Computed values

Ta3NbP8 (P1) by SCAN+rVV10 (remark: doubtful: it includes the strain energy of another functional's geometry) → ΔH_mix relative to NbP2 (C2/m) and TaP2 (C2/m) -0.367 meV/atom
triclinic TaNb3P8 (P1) by SCAN+rVV10 (remark: doubtful: it includes the strain energy of another functional's geometry) → ΔH_mix relative to NbP2 (C2/m) and TaP2 (C2/m) -0.389 meV/atom